{"formula": "ordered CdSe0.5Te0.5", "sg": "P3m1", "case": "(11-20) surface, d_slab = 8.9 Å", "xc": "PET-OMat-S (machine-learned potential)", "surface energy σ [J m⁻²]": 0.2}